Computed values

crystal & case & method & remark & result \\
\hline
clean, unfunctionalized surface of amorphous HfO$_{2}$ & reaction [C6H6N]* + Ru(tmm)(CO)3 → [C6H6N]Ru(tmm)(CO)2* + CO (Ru(tmm)(CO)3 = tricarbonyl(trimethylenemethane)ruthenium) at a full inhibitor layer of aniline (bound by aniline → C6H6N* + H*; 1.7 per nm²), 1.19 nm² supercell & ωB97M-V//r2SCAN+rVV10 & not checked against measurements; one patch of a glass that a learned potential made & reaction energy to the adsorbed products, relative to the separated reactants 0.68 eV; reaction energy from the separated reactants to the separated products 0.61 eV \\
bare TiN(100) surface & reaction [C8H17O3P]H* + MoO2Cl2 → [C8H17O3P]MoOCl2(OH)* at a full inhibitor layer of octylphosphonic acid (bound by OctPO3H2 → PC8H18O3* + ½ H2; 5.0 per nm²), less one molecule per cell,, 1.78 nm² supercell & rev-vdW-DF2//r2SCAN+rVV10 & not checked against measurements; its electronic state is in doubt & reaction energy to the adsorbed products, relative to the separated reactants -1.13 eV \\